formula; symmetry; system; functional; remark; result
bare Si(111), with adatoms and rest atoms (2×2); -; etch step CF4(g) → CF3 (on 1 Si) + F (on 1 Si), with the surface's Si-Si parted (CF4 breaking its C-F bond), 1.54 nm² cell; rev-vdW-DF2//r²SCAN+rVV10; not checked against measurements; "adsorption energy of the reactant in the initial state, negative when bound -0.19 eV; reaction energy from the separated reactants to the product -1.99 eV; energy of the lowest-lying product found for the same dissociation relative to the separated reactants (connectivity may differ from that written) -2.87 eV"
a-In–Ga–Zn–O with cation ratio In:Ga:Zn = 1:1:4; -; "O atom (bonded to 2 In and 1 Ga; 3.22 Å from the defect) at an O vacancy (charge 0; the missing O was bonded to 1 In and 3 Zn; nearest metals Zn at 1.5 Å, Zn at 1.6 Å, Zn at 1.6 Å, In at 2.4 Å and Zn at 3.6 Å)"; HSE06 on r²SCAN geometries; "such values missed their lab check; a learned potential made the glass"; ¹⁷O quadrupolar coupling constant C_Q 4.13 MHz
reaction Sc(cyclo[CCHCHCHCH])* → Sc* + cyclo[CCHCHCHCH]* on Sc/Si-terminated ScSi(010) (axes c < a < b); -; -; r²SCAN+rVV10//rev-vdW-DF2; this method puts whole depositions too far uphill; reaction energy with each species adsorbed separately 1.65 eV
loss of one H atom from adsorbed CH3CH2OH to the Rh(111) surface, leaving CH3CH2O* and H*, at a CH2CHCH2 precoverage of 3.0 per nm²; -; 1.01 nm² cell; harmonic transition-state theory on r²SCAN+rVV10//rev-vdW-DF2; "the same calculation in rev-vdW-DF2 missed its lab check on clean surfaces' barriers; the slab's lower magnetic state isn't used"; "log10(k1/s⁻¹), forward step, T = 200 °C 7.3; log10(k1/s⁻¹), forward step, T = 300 °C 8.1; log10(k1/s⁻¹), forward step, T = 400 °C 8.7; log10 of the reverse rate coefficient in s⁻¹ per surface site at 300 °C, for unit coverages of the reacting species 5.3"
breaking of the Si-Si bond in Si(OH)3-SiH2PH2 by OH⁻ in water (P-doped silicon modelled as a cluster); -; 3 further explicit waters, etchant at 1 mol/L, associative path; B3LYP-D4/C-PCM; this method missed its lab check; Gibbs energy change at 25 °C on going from the structure at the foot of the ωB97M-V barrier to the one at its top 66.1 kJ mol⁻¹
a-In–Ga–Zn–O with cation ratio In:Ga:Zn = 1:4:1; -; "O atom (bonded to 3 Ga; 3.38 Å from the defect) at an O vacancy holding one H (charge -1; as H on metal; the missing O was bonded to 1 In and 2 Ga; nearest metals In at 1.8 Å, Ga at 1.8 Å, Ga at 2.4 Å, Ga at 3.2 Å and Ga at 3.3 Å)"; LAK on r²SCAN geometries; "such values missed their lab check; a learned potential made the glass; metals trap two of the electrons, and in HSE06 such forms are almost never as stable as charge +1; the sign means little, as η is near 1"; ¹⁷O quadrupolar coupling constant C_Q 3.88 MHz
Co(SiH3)(CO)⁺ (isomerized) + CO + 2e⁻ channel in electron-impact ionization of gas-phase Co(SiH3)(CO)2; -; -; r²SCAN-D4//ωB97X-D3(BJ); "not checked against measurements; a ground state's spin is unsure"; reaction threshold energy from thermochemistry at 0 K 8.80 eV
H-passivated Ge(111); -; reaction CH3(g) + H* → CH4(g) (abstraction by a radical) at a surface Ge atom, 1.25 nm² cell; r²SCAN+rVV10; "this method missed its lab check on barriers; no saddle was found"; activation energy from the start of the reaction path 0.00 eV
180°-twisted heterobilayer of CdCl2 atop SnSe2 with the stacking sequence AbC BaC; -; sites lettered from the bottom, anions in capitals, strained to a common lattice; HSE06-D3(BJ) on r²SCAN+rVV10 geometries; "not checked against measurements; sensitive to the layer spacing, which this method didn't relax"; energy referenced to the AbC AcB stacking order 0.64 meV per unit cell
homogeneous gas-phase protolytic reaction between GeCl3OH and H2O producing GeCl2(OH)2 and HCl; -; -; transition-state theory with Eckart tunneling on r²SCAN-D4//ωB97X-D3(BJ); the same calculation in ωB97M-V missed its lab check on rates; "log10 rate constant (cm3 molecule-1 s-1, 100 °C, high-P limit) -22.5; log10 rate constant (cm3 molecule-1 s-1, 200 °C, high-P limit) -20.8; log10 rate constant (cm3 molecule-1 s-1, 300 °C, high-P limit) -19.6; log10 rate constant (cm3 molecule-1 s-1, 400 °C, high-P limit) -18.8"
unsupported (111) thin film of fluorite-structured CeO2 (Fm-3m) with 5 cation layers; -; with 1 × (O replaced by 2 Cl) on each face per 51 Å² cell; one-shot HSE06 on r²SCAN+rVV10 orbitals and geometries; not checked against measurements; "specific surface energy (mean of both faces, relative to the crystal and free HCl and H2O at 0 K) 0.27 J m-2; energy relative to the bulk cubic (fluorite, Fm-3m) phase and free HCl and H2O at 0 K 86.9 meV per cation; ΔE_rxn per O exchanged for 2 Cl (clean-slab reference, HCl consumed, H2O formed, negative if favored) -1.687 eV; ionisation potential shift relative to the clean slab (measured from the bulk valence band maximum, averaged over the two faces) 1.43 eV"
diamond(100)-(2×1) with each dimer atom capped by one H, plus 2.0 nm⁻² adsorbed HF; -; removal of one surface atom as CH2(g), 1.01 nm² cell; rev-vdW-DF2//r²SCAN+rVV10; "not checked against measurements; a rebuilt layer, which a real surface needn't reach; an upper bound"; lowest removal energy found among the sites, with any ligands supplied by the surface 5.99 eV
hydroxylated monoclinic HfO2(-111) with 2.3 terminal OH, 2.3 bridging OH and 2.3 H2O per nm²; -; reaction O-H* + SiH2(NEt2)2 → O-SiH2(NEt2)* + HNEt2 (first ligand exchange), 1.31 nm² cell; ωB97M-V//r²SCAN+rVV10; "not checked against measurements; other bonds change too"; "energy of the separated products relative to the separated reactants -0.42 eV; E(adsorbed products) − E(separated reactants), before desorption -0.88 eV; product desorption energy 0.46 eV"
α-cristobalite SiO2(101) with 4.9 single silanols per nm²; -; "loss peak (mostly the antisymmetric C-H stretch of CH3 bonded to C) in the infrared difference spectrum (after less before, reacting groups only, field normal to the surface, 20 cm-1 line width) of the step O-Ru(EtCp)* + N2H4 → O-Ru(NHNH2)* + EtCpH (earlier: Ru(EtCp)(dmpd) binds at O-H and loses dmpd as Hdmpd; dmpd = 2,4-dimethylpentadienyl), 1.6 nm² cell"; r²SCAN+rVV10; "such values missed their lab check in r2SCAN+rVV10; the product may have lower forms"; harmonic frequency 3094 1/cm
clean RuO2(110); -; ordered monolayer of C6H6O (R-OH → RO* + H*, R = phenyl, H* on a surface anion), 3.4 molecules per nm², 2 per cell; BEEF-vdW on rev-vdW-DF2 geometries; "not checked against measurements; r2SCAN+rVV10's magnetism here may be an artefact; without spin, though the layer may be magnetic"; ΔE_rxn per molecule (vs uncoated surface + gas, negative if favourable) -1.49 eV
unsupported (101) nanosheet comprising 6 cationic layers of t-Hf0.5Zr0.5O2 (P42/nmc); -; indexed on a 3.6 × 3.6 × 5.2 Å cell, Hf and Zr in alternate planes, with 2 H2O taken up on each face, doped with 1 Sr for Hf and 1 O vacancy per 45 Å² cell, dopants in the second cation layer at the face with the higher vacuum level before doping; one-shot HSE06 on r²SCAN+rVV10 orbitals and geometries; "the same calculation in r2SCAN+rVV10 missed its lab check; includes a lasting rearrangement of the host"; E_seg, energy with the dopant at the segregated site minus that with it at the film center -0.364 eV per Sr
a-In2O3; -; O atom (bonded to 4 In at 2.10 to 2.30 Å) (the higher in coupling of 2 such), defect-free, quenched sample 5; r²SCAN with semicore states; "such values missed their lab check; a learned potential made the glass"; ¹⁷O quadrupolar coupling constant C_Q -1.66 MHz
adsorbed IrCl(CO)3 on IrAl(110) (mixed Al/Ir termination, Al precoverage 3.9 nm⁻²); -; 1.02 nm² cell; r²SCAN+rVV10//rev-vdW-DF2; "the same calculation in rev-vdW-DF2 missed its lab check on clean surfaces; an adsorbed state may be short-lived; it may split as it lands"; binding energy to the surface (negative if bound) -3.23 eV
fluorine diffusion along the coincidence-site-lattice interface between copper (111) and nitrogen-terminated TiN(111); -; matched at 4:3 surface cells, rotated by 30°, TiN strained by -2.4% and -2.4%; r2SCAN; "this method missed its lab check; an idealized interface"; "energy penalty for substitutional occupancy by F relative to its most stable state there 0.00 eV; E(F_Cu + V_Cu pair) − E(most stable F state there) 0.08 eV"
Mo(110) (clean); -; band of the antisymmetric deformation of CH3 bonded to N (2 modes per cell) at the reacting site after the step NMe2* → MeN=CH2* + H* (earlier: NMe2 is adsorbed alone), 1.1 nm² cell; rev-vdW-DF2; "not checked against measurements; the product may have lower forms"; IR intensity per cell with the field normal to the surface 1.1 km/mol
polar o-HfO2 with 12.5% of the cations replaced by Ce; -; (111) film at -2% biaxial strain, one quasi-random Hf28Ce4O64 cell, uniform polarization reversal with the polar and spacer layers swapping roles; LDA; not checked against measurements; "ΔEsw (switching barrier) 34.7 meV per formula unit; energy offset of the reversed-polarization state from the starting state, without dopant migration 7.6 meV per formula unit; c-axis spontaneous polarization, half the polarization change on switching 52.0 μC/cm2"
splitting of surface-bound SiH3SiHSiH3 into surface-bound SiH3SiH and SiH3 on the Si-terminated (210) face of HfSi (b shortest, a longest); -; -; rev-vdW-DF2; -; "d(Si–Si) at the saddle point for the bond being cleaved 4.01 Å; TS imaginary mode frequency with a frozen slab (absolute value) 112 1/cm; net adsorbate charge at the transition state from Bader analysis -1.26 e; ΔZPE‡ (forward) -0.04 eV"
Cd1 Mg3 Te4; P-43m; substitutional carbon impurity at the cadmium site (C_{Cd}), an ordered alloy, with the pure elements as reservoirs; HSE06; not checked against measurements; "ΔHf (EF = E_VBM + Eg/2) 6.46 eV; most stable charge state with the Fermi level at midgap 0.00 e; formation energy at the VBM for charge state +2 4.81 eV; formation energy at the VBM for charge state +1 5.44 eV; formation energy at the VBM for charge state 0 6.46 eV; formation energy at the VBM for charge state -1 8.60 eV"
CoSi2; Fm-3m; randomly placed S atoms on Si sites, 2.9 per 100 lattice sites, or 4% of the Si sites; PBEsol; -; "typical S–S nearest-neighbor distance 4.16 Å; typical nearest-neighbor distance from S to Co 2.19 Å; typical nearest-neighbor distance from S to Si 2.70 Å; typical Co–Co nearest-neighbor distance 3.71 Å; typical nearest-neighbor distance from Co to Si 2.28 Å; typical Si–Si nearest-neighbor distance 2.62 Å"
amorphous indium-gallium oxide (3:1 In:Ga); -; "11 non-hydroxyl O atoms (those within 4 Å of the defect) at interstitial H (charge -1; as a hydroxyl; nearest metals In at 2.4 Å, Ga at 2.6 Å, In at 2.6 Å, In at 2.7 Å and In at 2.8 Å)"; r2SCAN; "not checked against measurements; a learned potential made the glass; it may ionize in a larger cell; metals trap two of the electrons, and in HSE06 such forms are almost never as stable as charge +1; without the cell's charged background, about 0.2 eV higher per unit of positive charge"; average initial-state O 1s BE shift vs. the same atoms in the defect-free cell -0.06 eV
cleavage of Hf–O in Hf(OH)3–OY(OH)2(H2O) by HF and H3O⁺ (aq.), doped or mixed HfO2 cluster model; -; 3 further explicit waters, etchant at 1 mol/L, its parts already together, a path on which the metal first binds the new group; ωB97M-V/SMD//B3LYP-D4; "this method missed its lab check; the metal has fewer neighbors than in many solids, so may react far more easily than its film; the metal may hold too few waters; ωB97M-V's barriers on metals are below measured ones; forms with a further bridge, which can be much lower, were left out"; "contribution of the gas-phase electronic energy to Δ‡G at T = 25 °C -73.9 kJ mol⁻¹; implicit solvation term in ΔG‡ (25 °C) 129.2 kJ mol⁻¹; ΔZPE term of the free-energy barrier ΔG‡ at 25 °C -0.6 kJ mol⁻¹; ΔH‡_thermal (25 °C, excl. ZPE) -0.3 kJ mol⁻¹; activation entropy term −TΔS‡ at 25 °C -2.2 kJ mol⁻¹"
fourth transition state in the aqueous cleavage of the Si-Ge bond of Si(GeH3)(OH)2-GeH3 (a cluster model of SiGe) by HF with HCl; -; "3 further explicit waters, etchant at 1 mol/L, its parts already together, associative path; at this point: 2 H transfers"; B3LYP-D4/C-PCM; -; "silicon–germanium separation along the bond to the leaving group 4.120 Å; magnitude of the imaginary frequency ν‡ 812 1/cm"
V_O–H pair near the monoclinic HfO2(001)/amorphous SiO2 heterointerface; -; 2.0 Å into the amorphous SiO2 from interface 1; HISS; "one site in one model; includes a wider rearrangement of the stack; the same calculation in HSE06 missed its lab check"; Fermi level above the monoclinic HfO2 VBM at which charge states +1 and -1 have equal formation energy 5.80 eV
surface reaction Ni(CO)2_ads → Ni(CO)_ads + CO_ads on Ni2Al3(10-11), Al termination; -; -; optB88-vdW//rev-vdW-DF2; this method puts whole depositions too far uphill; reaction energy with each species adsorbed separately 0.19 eV
Si0.5Ge0.5(100)-(2×1) slab with every dimer atom bonded to a single Cl; -; etch step Cl(g) → Cl (on the site's own Ge), with none of the surface's bonds parted, though Ge-Ge is stretched to 3.0 Å (the first reaction of Cl• near the Ge-Si dimer bond of (*Ge)2(*SiCl)GeCl), at a site where one Ge atom starts bonded to Cl at 2.16, Ge at 2.44, Ge at 2.45, Si at 2.47 Å, 1.22 nm² cell; HSE06-D3(BJ)//r²SCAN+rVV10; "this method missed its lab check on barriers; another bond may react more easily; its electronic state is in doubt; one random arrangement of the alloy; semilocal DFT tends to lower or remove radicals' barriers; the etchant has already bound at the start; the saddle may be that of another motion"; activation energy from the initial state 0.36 eV
wurtzite AlN; P63mc; B on Al's site next to interstitial N, charge 0, spin 1/2, about Cs symmetry; HSE06; -; "total spin-up minus spin-down population of the Al atoms 0.06 electrons; total spin-up minus spin-down population of the B atoms 0.00 electrons; total spin-up minus spin-down population of the N atoms 0.95 electrons"
an extra Sr atom in amorphous sp²-bonded BN; -; charge 0, mean over cells' lowest sites; DD-PBE0 on r²SCAN geometries; "not checked against measurements; the glass is a bond-switching model; the glass settled further in some cells"; solution energy relative to a free strontium atom -3.58 eV